Task: estimate the rev-vdW-DF2 result for Rh(acac)(cod) adsorbed on Rh(111) precovered with 10.2 H per nm² (1.57 nm² cell, acac: acetylacetonate, cod: 1,5-cyclooctadiene).
Answer: shortest bond from adsorbate Rh to surface Rh 3.08 Å, shortest bond from adsorbate C to surface Rh 2.17 Å, shortest bond from adsorbate O to surface Rh 2.08 Å, longest C-C bond length within the adsorbate 1.54 Å, longest Rh-O bond length within the adsorbate 2.11 Å and longest C-O bond length within the adsorbate 1.39 Å

Q: What does r2SCAN give for an O atom (neighbours Zn at 1.91 Å (which has 4 O), Zn at 1.92 Å (5 O), Zn at 1.96 Å (4 O), Zn at 2.22 Å (5 O); 2.51 Å from the defect) at interstitial H (charge 0; as H on metal; nearest metals Zn at 1.8 Å, Zn at 1.8 Å, Zn at 2.7 Å, Zn at 2.9 Å and Zn at 2.9 Å) in amorphous oxide of Ga and Zn in the atomic ratio 1:5 (remark: a learned potential made the glass; this form is never the stable one in HSE06)?
A: The net s spin on the atom (in its PAW sphere) is 0.002 electrons and the net p spin on the atom (in its PAW sphere) is 0.080 electrons.

Task: estimate the r2SCAN-D4//ωB97X-D3(BJ) result for gaseous Mo(C4H6)(CO)⁺ (doublet, cation of: (butadiene)(carbonyl)molybdenum) (remark: a ground state's spin is unsure).
Answer: electronic energy of the quartet relative to the doublet 0.17 eV

Q: What does LDA give for (La,Y):Hf₀.₅Zr₀.₅O₂, tetragonal P42/nmc, 6.25% La plus 6.25% Y cation-site substitution with compensating vacancies on 3.12% of O sites (fully relaxed Hf₁₄Zr₁₄La₂Y₂O₆₂ supercell, one special quasi-random structure) (remark: not checked against measurements)?
A: The shortest edge of the pseudocubic cell is 5.079 Å, the middle edge of the pseudocubic cell is 5.080 Å and the longest edge of the pseudocubic cell is 5.099 Å.

Q: What does PBE0-D3(BJ)//ωB97X-D3(BJ) give for the product complex of the gas-phase ligand exchange RhCl(PF3)2 + Si2H6 → RhH(PF3)2 + SiH3SiH2Cl (singlet) (remark: not checked against measurements)?
A: The enthalpy at 298 K relative to the separated reactants is -154.8 kJ/mol.

Task: estimate the r2SCAN result for cubic (zinc blende) Al₀.₇₅Sc₀.₂₅N with 4.17% cation substitution by Be and 4.17% anion substitution by O (fully relaxed Al₃₄Sc₁₂Be₂N₄₆O₂ supercell, one special quasi-random structure) (remark: not checked against measurements).
Answer: energy relative to the wurtzite phase 100.5 meV per formula unit

Q: What does rev-vdW-DF2 give for HCOO coadsorbed with EtCp on Ru(0001) (EtCp preadsorbed at 1.3 nm⁻²) (simulation cell of 1.59 nm² in the surface plane)?
A: The shortest bond from adsorbate O to surface Ru is 2.13 Å, the longest O-C bond length within the adsorbate is 1.27 Å and the C-H bond length within the adsorbate is 1.11 Å.

Task: estimate the PBEsol on HSE06 geometries result for substitutional Ti on the Hf site neighboring an O vacancy in monoclinic hafnium oxide (charge +1, spin 1/2, on the O site with 3 Hf at a mean 2.08 Å, about C1 symmetry, nucleus: Hf with 6 O at 2.00 to 2.21 Å, 3.56 Å from the atom with the most spin) (remark: hardly checked against measurements for such a metal; the isotropic part lacks core polarization).
Answer: isotropic ¹⁷⁷Hf hyperfine coupling a -0.30 MHz and axial ¹⁷⁷Hf hyperfine coupling b (A∥ = a + 2b) 1.96 MHz

Task: estimate the RPBE//rev-vdW-DF2 result for the reaction Al(N(CH3)2)(dmap)* → Al(dmap)* + N(CH3)2* on Al-terminated θ-CuAl2(001) (dmap: 1-dimethylamino-2-propoxide) (remark: the saddle has no imaginary mode on a rigid slab).
Answer: activation barrier from the adsorbed reactant 0.51 eV

Task: estimate the LAK result for interstitial O in a TiN(001)/m-HfO₂(010)/TiN(001) stack with an excess of 7.5 O per nm² (sheet concentration of 9.4×10¹³ cm⁻² in monoclinic-phase HfO₂, located 9.9 Å from the electrode's outer atomic plane at interface 2) (remark: one site in one model; a lone defect's would differ; only one void was searched; not checked against measurements).
Answer: formation energy at the electrode's Fermi level (against O2 molecules) -0.11 eV

Q: What does rev-vdW-DF2 give for the bond scission of adsorbed MoOI₂ that gives MoOI* and I* on molybdenum (110) (remark: this method missed its lab check)?
A: The activation barrier from the adsorbed reactant is 0.02 eV.

Task: estimate the HSE06 on r2SCAN geometries result for an O atom (bonded to 1 In, 1 Ga and 2 Zn; 3.21 Å from the defect) at interstitial H (charge -1; as H on metal; nearest metals Ga at 1.5 Å, Zn at 2.5 Å, In at 2.6 Å, Zn at 2.9 Å and In at 3.3 Å) in amorphous InGaZnO4 (cooled at 270 K/ps) (remark: such values missed their lab check; a learned potential made the glass; usually not the lowest form at this charge; the sign means little, as η is near 1).
Answer: quadrupole coupling C_Q of ¹⁷O -3.38 MHz

Q: What does scalar-relativistic CCSD(T) give for a neutral Al atom interacting with a neutral Sc atom in vacuum (head-on approach along the lowest potential curve found, at the stated c.m. energy) (remark: not checked against measurements)?
A: The distance of closest approach (at 1 eV) is 2.078 Å, the distance of closest approach (at 3 eV) is 1.846 Å, the distance of closest approach (at 10 eV) is 1.499 Å, the distance of closest approach (at 30 eV) is 1.218 Å, the distance of closest approach (at 100 eV) is 0.933 Å and the distance of closest approach (at 300 eV) is 0.647 Å.

Q: What does r2SCAN on r2SCAN+rVV10 geometries give for a Mo atom (in Cl2HMoOS; bonded to O, 2 Cl and S, and to O of the surface) of the adsorbed product of the step O-MoOCl3* + H2S → O-MoOCl2(SH)* + HCl (earlier: MoOCl4 binds at O-H and loses Cl as HCl) on (101) face of alpha-cristobalite SiO₂ carrying 4.9 hydroxyls per square nanometre as single silanols (surface concentration Γ = 0.61 nm⁻²) (remark: the product may have lower forms)?
A: The Bader charge of Mo (ground state) is 2.42 e.

Q: What does ωB97M-V//ωB97X-D3(BJ) give for the gas-phase dissociation Ga(SiMe3)Cl2⁻ → Ga(SiMe3)Cl⁻ + Cl (remark: not checked against measurements)?
A: The dissociation energy at 0 K is 3.75 eV.

Q: What does optB88-vdW//rev-vdW-DF2 give for the reaction CH2CH* → CH2C* + H* on Co/Si-terminated CoSi2(110) (remark: the same calculation in rev-vdW-DF2 missed its lab check)?
A: The activation barrier from the adsorbed reactant is 1.31 eV.

Q: What does rev-vdW-DF2 give for CHNH₂* → CHNH* + H* on the Mo/Si-terminated (110) surface of tetragonal MoSi₂ (remark: this method missed its lab check)?
A: The activation barrier from the adsorbed reactant is 0.94 eV.

Q: What does PBEsol + defect scattering theory give for off-center C on the Si site in pentatungsten trisilicide (W₅Si₃) (I4/mcm, tetragonal) (Si-8h site) (remark: not checked against measurements; spin-orbit coupling would change it)?
A: The residual resistivity in the dilute limit (averaged over directions) is 40.5 μΩ cm per at.%.

Q: What does ωB97M-V//r2SCAN+rVV10 with a CCSD(T) cluster correction give for the reaction SiH3* → SiH* + H2(g) (elimination from an adsorbed fragment; the group's H leaves with one of its own H atoms) at two bonded surface atoms (Si-SiH3 and Si-H) on otherwise H-saturated Si(110) (1.25 nm² slab cell) (remark: not checked against measurements)?
A: The reaction energy (to the separated products) is 2.29 eV, the reaction energy (to the adsorbed products, before desorption) is 2.18 eV and the desorption energy of the gaseous product is 0.11 eV.

Task: estimate the PBEsol + defect scattering theory result for interstitial C in tantalum disilicide (TaSi₂) (P6₂22, hexagonal) (remark: not checked against measurements).
Answer: residual resistivity in the dilute limit (averaged over directions) 51.4 μΩ cm per at.%

Task: estimate the optB88-vdW//r2SCAN+rVV10 result for the reaction O-H* + MoO2Cl2 → O-MoO2Cl* + HCl at a full inhibitor layer of trimethoxy(propyl)silane (bound by Si(nPr)(OMe)3 + H* → SiC5H13O2* + CH4O; 1.8 per nm²) on TiN(111), with a full layer of O in the places of the next N, and H on one O in three (1.62 nm² cell) (remark: not checked against measurements; from a constrained structure, not a true saddle; other bonds change too; the products lie above the transition state).
Answer: transition-state energy (relative to the separated reactants) -0.28 eV and shift of the transition-state energy by the inhibitor (inhibited less uninhibited surface, each at its best site) 0.08 eV

Q: What does PBE0-D3(BJ)//ωB97X-D3(BJ) give for the gas-phase reaction SiCl(CH3)3 + Si(OCH3)(OSiH3)3 → Si(CH3)3(OSi(OSiH3)3) + CH3Cl (second reactant: a molecular model of a methoxy group; surface modeled: silica) (remark: not checked against measurements; one step's saddle wasn't found in DFT)?
A: The transition-state enthalpy at 298 K (relative to the separated reactants, singlet path, step 2 of 2) is 229.5 kJ/mol.

Q: What does RPBE//rev-vdW-DF2 give for the bond scission of adsorbed SiN(CH₃)₂ that gives N(CH₃)₂* and Si* on tungsten (110) (remark: not checked against measurements)?
A: The reaction energy (each species adsorbed separately) is 0.22 eV.

Q: What does RPBE on rescaled r2SCAN geometries give for (111) cleavage through a layer of interstitial H in platinum (Pt) (Fm3̄m, cubic) (H areal density 3.72 nm⁻², i.e. 1 per 4 in-plane primitive cells, uncharged cell, interlayer spacing 2.27 Å at the cut)?
A: The change in the relaxed work of separation per H atom (its segregation energy from the crystal to the new surface, negative if it embrittles) is -1.03 eV and the relative change in the relaxed work of separation (from the pure crystal's) is -23.2 %.

Q: What does PBEsol give for Mg2Ir5GaB2 (P4/mbm) (r2SCAN structure)?
A: The ballistic conductance per area (across the (001) plane) is 0.585 ×10¹⁵ S/m², the ballistic conductance per area (across the (100) plane) is 0.385 ×10¹⁵ S/m², the ballistic conductance per area (across the (110) plane) is 0.355 ×10¹⁵ S/m², the ballistic conductance per area (across the (101) plane) is 0.574 ×10¹⁵ S/m² and the ballistic conductance per area (across the (111) plane) is 0.565 ×10¹⁵ S/m².

Task: estimate the scalar-relativistic Hartree-Fock result for a neutral Ge atom interacting with a neutral Rh atom in vacuum (most stable electronic state found, E = 0 for the dissociated atoms) (remark: not checked against measurements).
Answer: interaction energy (0.3 Å apart) 9008.7 eV, interaction energy (0.35 Å apart) 6017.9 eV, interaction energy (0.4 Å apart) 4189.6 eV, interaction energy (0.45 Å apart) 3034.9 eV, interaction energy (0.5 Å apart) 2175.9 eV and interaction energy (0.6 Å apart) 1146.2 eV

Q: What does PBEsol on r2SCAN geometries give for substitutional In on the Ni site in nickel monoaluminide (NiAl) (Pm3̄m, cubic) (remark: not checked against measurements)?
A: The solution energy (against bulk In and bulk Ni) is 3.13 eV.

Q: What does r2SCAN give for Lu-doped wurtzite Al₀.₇₅Sc₀.₂₅N with Lu on 4.17% of cation sites (cell and ions relaxed to zero stress, one Al₃₄Sc₁₂Lu₂N₄₈ SQS cell, single ferroelectric domain) (remark: not checked against measurements)?
A: The elastic constant C11 is 317 GPa, the elastic constant C12 is 144 GPa, the elastic constant C13 is 127 GPa, the elastic constant C33 is 241 GPa and the elastic constant C44 is 102 GPa.

Task: estimate the r2SCAN result for Cu migration by the vacancy mechanism in V2AlC (P63/mmc) (on Al's site, paired with a vacancy of Al) (remark: not checked against measurements; activation energies built on it missed their lab check).
Answer: migration barrier (within the (001) plane) 0.88 eV and top of the highest hop in which the guest moves (above the lowest guest-vacancy pair) 0.82 eV

Q: What does HSE06 on r2SCAN geometries give for an O atom (bonded to 1 In, 1 Ga and 1 Zn at 1.81 to 2.05 Å) in amorphous In-Ga-Zn-O (In:Ga:Zn = 2:1:1) (pristine, quenched model 1) (remark: such values missed their lab check; a learned potential made the glass)?
A: The quadrupole coupling C_Q of ¹⁷O is 5.65 MHz.

Task: estimate the PBEsol on HSE06 geometries result for an O vacancy with added Cl (charge +1; 0.6 Å into the amorphous InGaZnO4 from the interface; nearest its centre are Cl at 0.0 Å, Si at 2.1 Å and Ga at 2.6 Å) in a stack of amorphous SiO2 on amorphous InGaZnO4 (remark: atoms' shifts narrowly missed their lab check; one small model of the interface; includes a wider rearrangement of the stack).
Answer: initial-state O 1s binding-energy shift caused by the defect (one atom 3.1 Å from the defect's centre, the 3rd highest in value of 3 sorts there) -0.10 eV, initial-state O 1s binding-energy shift caused by the defect (one atom 3.1 Å from the defect's centre, the 2nd highest in value of 3 sorts there) 0.26 eV, initial-state O 1s binding-energy shift caused by the defect (one atom 3.1 Å from the defect's centre, the highest in value of 3 sorts there) 0.33 eV, initial-state Zn 2p binding-energy shift caused by the defect (one atom 3.2 Å from the defect's centre) 0.29 eV, initial-state O 1s binding-energy shift caused by the defect (one atom 3.4 Å from the defect's centre, the lower in value of 2 sorts there) 0.06 eV and initial-state O 1s binding-energy shift caused by the defect (one atom 3.4 Å from the defect's centre, the higher in value of 2 sorts there) 0.28 eV

Task: estimate the r2SCAN+rVV10 result for the reaction Si-N + NH3 → Si-NH2 + H-N of one molecule with one Si-N bond in silicon-rich amorphous SiN:H containing 13 at.% hydrogen (modeled as Si₅₂N₅₆H₁₆) (attack on Si bonded to 4 N, cleaving one typical 1.75 Å bond to N that links 3 Si, at 118° and 127° to that bond) (remark: the glass is a bond-switching model).
Answer: zero-point correction to the energy of the molecule beside the bond before it reacts (relative to the free gas and the empty glass) 0.07 eV